DFT results

1. regular Si-Si bond with added H and OH near the interface of nitrided SiO2 on Si(001), 1.2 Å on the silicon side of interface no. 1: DFT (r2SCAN) (remark: one site in one model; one charge is only metastable; a lower structure may be missing; its rebonding leaves an atom further out short of a bond; the defect moves or rebonds away from this site; the same calculation in HSE06 missed its lab check) (0/-1) charge transition level above the Si VBM 2.28 eV